Computed values

formula	symmetry	functional	result
CsSrBr3	P4/mbm	DFT-LDA	calculated VBM–CBM gap 4.02 eV
CdZnSe2	P3m1, #156	r²SCAN	a 4.155 Å; lattice parameter c 27.56 Å; D_calc 5.411 g/cm³; mean nearest-neighbor separation 2.514 Å